{"compound": "trigonal Ti2Rh3Zn", "space_group": "P-3m1, #164", "method": "r2SCAN", "states at the Fermi level per eV per atom of its element (Ti 3d)": 1.23, "states at the Fermi level per eV per atom of its element (Rh 4d)": 0.66, "states at the Fermi level per eV per atom of its element (Zn 3d)": 0.008}
{"compound": "rhombohedral LaYMg6", "space_group": "R-3m, #166", "method": "r2SCAN", "states at the Fermi level per eV per atom of its element (La 5d)": 1.15, "states at the Fermi level per eV per atom of its element (La 4f)": 0.11, "states at the Fermi level per eV per atom of its element (Y 4d)": 0.98}
{"compound": "trigonal Ca3Ni2Zn2Sb4", "space_group": "P-3m1, #164", "method": "r2SCAN", "states at the Fermi level per eV per atom of its element (Ca 3d)": 0.18, "states at the Fermi level per eV per atom of its element (Ni 3d)": 1.05, "states at the Fermi level per eV per atom of its element (Zn 3d)": 0.010, "states at the Fermi level per eV per atom of its element (Sb 5s)": 0.008, "states at the Fermi level per eV per atom of its element (Sb 5p)": 0.41}
{"compound": "Zr2Cu2Si2AsP", "space_group": "P4mm", "method": "r2SCAN", "states at the Fermi level per eV per atom of its element (Zr 4d)": 0.27, "states at the Fermi level per eV per atom of its element (Cu 3d)": 0.038, "states at the Fermi level per eV per atom of its element (Si 3p)": 0.12, "states at the Fermi level per eV per atom of its element (As 4s)": 0.003, "states at the Fermi level per eV per atom of its element (As 4p)": 0.090, "states at the Fermi level per eV per atom of its element (P 3p)": 0.097}
{"compound": "Fe4NiPd15", "space_group": "P4/mmm", "method": "r2SCAN", "states at the Fermi level per eV per atom of its element (Fe 3d)": 0.39, "states at the Fermi level per eV per atom of its element (Ni 3d)": 1.44, "states at the Fermi level per eV per atom of its element (Pd 4d)": 0.53}
{"compound": "orthorhombic Y7RuS5", "space_group": "Cmc21, #36", "method": "r2SCAN", "states at the Fermi level per eV per atom of its element (Y 4d)": 0.57, "states at the Fermi level per eV per atom of its element (Ru 4d)": 0.57, "states at the Fermi level per eV per atom of its element (S 3p)": 0.066}
{"compound": "tetragonal SrFeNiAs2", "space_group": "I-4m2, #119", "method": "r2SCAN", "states at the Fermi level per eV per atom of its element (Sr 4d)": 0.21, "states at the Fermi level per eV per atom of its element (Fe 3d)": 0.65, "states at the Fermi level per eV per atom of its element (Ni 3d)": 0.66, "states at the Fermi level per eV per atom of its element (As 4s)": 0.016, "states at the Fermi level per eV per atom of its element (As 4p)": 0.33}
{"compound": "tetragonal CrFe3Pt12", "space_group": "P4/mmm, #123", "method": "r2SCAN", "states at the Fermi level per eV per atom of its element (Cr 3d)": 1.10, "states at the Fermi level per eV per atom of its element (Fe 3d)": 0.50, "states at the Fermi level per eV per atom of its element (Pt 5d)": 0.85}
{"compound": "monoclinic Y3Ni2Si4", "space_group": "C2/m, #12", "method": "r2SCAN", "states at the Fermi level per eV per atom of its element (Y 4d)": 0.65, "states at the Fermi level per eV per atom of its element (Ni 3d)": 0.59, "states at the Fermi level per eV per atom of its element (Si 3p)": 0.26}
{"compound": "hexagonal MgV4AlC2", "space_group": "P-6m2, #187", "method": "r2SCAN", "states at the Fermi level per eV per atom of its element (V 3d)": 1.07, "states at the Fermi level per eV per atom of its element (Al 3p)": 0.11, "states at the Fermi level per eV per atom of its element (C 2p)": 0.044}
{"compound": "hexagonal YZrNi8B2", "space_group": "P6/mmm, #191", "method": "r2SCAN", "states at the Fermi level per eV per atom of its element (Y 4d)": 0.28, "states at the Fermi level per eV per atom of its element (Zr 4d)": 0.67, "states at the Fermi level per eV per atom of its element (Ni 3d)": 0.47, "states at the Fermi level per eV per atom of its element (B 2p)": 0.27}
{"compound": "Mg3Co2Ga7", "space_group": "C2/c", "method": "r2SCAN", "states at the Fermi level per eV per atom of its element (Co 3d)": 0.93, "states at the Fermi level per eV per atom of its element (Ga 4s)": 0.055, "states at the Fermi level per eV per atom of its element (Ga 4p)": 0.30}
{"compound": "tetragonal Ti2TaCu", "space_group": "P4/mmm, #123", "method": "r2SCAN", "states at the Fermi level per eV per atom of its element (Ti 3d)": 1.38, "states at the Fermi level per eV per atom of its element (Ta 5d)": 0.52, "states at the Fermi level per eV per atom of its element (Cu 3d)": 0.12}
{"compound": "hexagonal La6AuTe2", "space_group": "P-62m, #189", "method": "r2SCAN+rVV10", "states at the Fermi level per eV per atom of its element (La 5d)": 0.94, "states at the Fermi level per eV per atom of its element (La 4f)": 0.10, "states at the Fermi level per eV per atom of its element (Au 5d)": 0.080, "states at the Fermi level per eV per atom of its element (Te 5s)": 0.013, "states at the Fermi level per eV per atom of its element (Te 5p)": 0.068}
{"compound": "tetragonal La2Pt3AgSn4", "space_group": "P-4m2, #115", "method": "r2SCAN", "states at the Fermi level per eV per atom of its element (La 5d)": 0.64, "states at the Fermi level per eV per atom of its element (La 4f)": 0.11, "states at the Fermi level per eV per atom of its element (Pt 5d)": 0.22, "states at the Fermi level per eV per atom of its element (Ag 4d)": 0.066, "states at the Fermi level per eV per atom of its element (Sn 5s)": 0.043, "states at the Fermi level per eV per atom of its element (Sn 5p)": 0.34}
{"compound": "hexagonal Sc8CoZn3", "space_group": "P63mc, #186", "method": "r2SCAN", "states at the Fermi level per eV per atom of its element (Sc 3d)": 1.01, "states at the Fermi level per eV per atom of its element (Co 3d)": 0.49, "states at the Fermi level per eV per atom of its element (Zn 3d)": 0.012}
{"compound": "tetragonal In12Bi3Sb", "space_group": "P4/mmm, #123", "method": "r2SCAN+rVV10", "states at the Fermi level per eV per atom of its element (In 5s)": 0.16, "states at the Fermi level per eV per atom of its element (In 5p)": 0.24, "states at the Fermi level per eV per atom of its element (Bi 6s)": 0.039, "states at the Fermi level per eV per atom of its element (Bi 6p)": 0.60, "states at the Fermi level per eV per atom of its element (Sb 5s)": 0.048, "states at the Fermi level per eV per atom of its element (Sb 5p)": 0.60}
{"compound": "tetragonal Cu2MgAsSe4", "space_group": "I-42m, #121", "method": "r2SCAN", "states at the Fermi level per eV per atom of its element (Cu 3d)": 0.31, "states at the Fermi level per eV per atom of its element (As 4s)": 0.38, "states at the Fermi level per eV per atom of its element (As 4p)": 0.039, "states at the Fermi level per eV per atom of its element (Se 4p)": 0.54}
{"compound": "tetragonal TaVMn2Fe2Ge2", "space_group": "P-4m2, #115", "method": "r2SCAN", "states at the Fermi level per eV per atom of its element (Ta 5d)": 0.72, "states at the Fermi level per eV per atom of its element (V 3d)": 0.42, "states at the Fermi level per eV per atom of its element (Mn 3d)": 0.54, "states at the Fermi level per eV per atom of its element (Fe 3d)": 0.79, "states at the Fermi level per eV per atom of its element (Ge 4s)": 0.039, "states at the Fermi level per eV per atom of its element (Ge 4p)": 0.063}
{"compound": "orthorhombic Mg2Pd3Si", "space_group": "Cmmm, #65", "method": "r2SCAN", "states at the Fermi level per eV per atom of its element (Pd 4d)": 0.21, "states at the Fermi level per eV per atom of its element (Si 3p)": 0.41}
{"compound": "hexagonal DyAuGe", "space_group": "P63mc, #186", "method": "r2SCAN", "states at the Fermi level per eV per atom of its element (Dy 5d)": 0.23, "states at the Fermi level per eV per atom of its element (Au 5d)": 0.030, "states at the Fermi level per eV per atom of its element (Ge 4s)": 0.005, "states at the Fermi level per eV per atom of its element (Ge 4p)": 0.048}
{"compound": "monoclinic Ni2VSn", "space_group": "C2/m, #12", "method": "r2SCAN", "states at the Fermi level per eV per atom of its element (Ni 3d)": 0.40, "states at the Fermi level per eV per atom of its element (V 3d)": 1.29, "states at the Fermi level per eV per atom of its element (Sn 5s)": 0.033, "states at the Fermi level per eV per atom of its element (Sn 5p)": 0.16}
{"compound": "tetragonal Ba2Sr4As3O2", "space_group": "I4/mmm, #139", "method": "r2SCAN+rVV10", "states at the Fermi level per eV per atom of its element (Ba 5d)": 0.19, "states at the Fermi level per eV per atom of its element (Sr 4d)": 0.11, "states at the Fermi level per eV per atom of its element (As 4s)": 0.002, "states at the Fermi level per eV per atom of its element (As 4p)": 1.34, "states at the Fermi level per eV per atom of its element (O 2p)": 0.093}
{"compound": "HfZrNiCu", "space_group": "Amm2", "method": "r2SCAN", "states at the Fermi level per eV per atom of its element (Hf 5d)": 0.79, "states at the Fermi level per eV per atom of its element (Zr 4d)": 1.11, "states at the Fermi level per eV per atom of its element (Ni 3d)": 0.37, "states at the Fermi level per eV per atom of its element (Cu 3d)": 0.13}